Computed values

Ti2Cr2C3N (R-3m) | MACE-MPA-0 (machine-learned potential) | K0 269 GPa
Hf2VGe2 (P4/mbm) | GGA-PBEsol | K0 158 GPa